First-principles data

1. aqueous [Co(SO4)2(H2O)4]²⁻, octahedral, quartet, ligand bound by 2 sulfuryl O; ligand, in any protonation state: sulfate: B3LYP-D4/C-PCM with 12 explicit outer waters mean bond length from Co to the ligand's sulfuryl O 2.104 Å, d$_{avg}$(Co–OH₂) 2.148 Å, n$_{HB}$ donated to outer-shell waters 4, number of hydrogen bonds accepted from outer-sphere water molecules 10